Calculated properties

| crystal | system | theory | remark | result |
|---|---|---|---|---|
| gas-phase dissociation SiH2F(NsBu2) → SiH2(NsBu2) + F | - | ωB97M-V//ωB97X-D3(BJ) | not checked against measurements | bond dissociation energy at 0 K 6.71 eV |
| amorphous InGaZnO4 | 12 O atoms (those within 4 Å of the defect) at interstitial H (charge -1; as H on metal; nearest metals Ga at 1.7 Å, Zn at 1.7 Å, Ga at 3.0 Å, In at 3.3 Å and Ga at 3.4 Å) | r2SCAN | not checked against measurements; a learned potential made the glass; the structure isn't a minimum in HSE06; usually not the lowest form at this charge; without the cell's charged background, about 0.2 eV higher per unit of positive charge | mean initial-state O 1s binding-energy shift (relative to the same atoms without the defect) -0.13 eV |